Computed values

WMoS2Se2 [Cm], sheet, 1 layer; PBE+D3(BJ); enthalpy of formation: -0.71 eV atom⁻¹
hexagonal TiMoN2 [P-6m2]; r2SCAN (remark: doubtful: it includes the strain energy of another functional's geometry); enthalpy of formation: -1.19 eV atom⁻¹
tetragonal GeHfSn2O8 [P-4m2]; MACE-MPA-0 (machine-learned potential); enthalpy of formation: -1.98 eV atom⁻¹
HgZn5S3Se3 [P3m1]; MACE-MPA-0+D3(BJ) (machine-learned potential); enthalpy of formation: -0.65 eV atom⁻¹
trigonal HgZnTe2 [P3m1]; PBE; enthalpy of formation: -0.28 eV atom⁻¹
β-PbO [Pbcm]; r2SCAN (remark: doubtful: it includes the strain energy of another functional's geometry); enthalpy of formation: -1.32 eV atom⁻¹; vs measured: formation enthalpy = -218 kJ/mol (298 K, yellow form)
monoclinic HfTi2Zr3N4 [Cm]; PBEsol; enthalpy of formation: -1.51 eV atom⁻¹
tetragonal Ba4Sc2TaNbO12 [I4/mmm]; MACE-MPA-0 (machine-learned potential); enthalpy of formation: -3.22 eV atom⁻¹
cubic Si5Ge3 [P-43m]; PBE; enthalpy of formation: 0.02 eV atom⁻¹
trigonal Co2AlSi2 [P-3m1]; PBEsol (remark: doubtful: it includes the strain energy of another functional's geometry); enthalpy of formation: -0.62 eV atom⁻¹
In5Al3Te8 [C2]; PBEsol; enthalpy of formation: -0.25 eV atom⁻¹
orthorhombic Y2AlSi2 [Immm]; r2SCAN; enthalpy of formation: -0.79 eV atom⁻¹